formula	symmetry	method	calculated band gap [eV]
Al₆NPAs₄	Pm, monoclinic	HSE03	0.39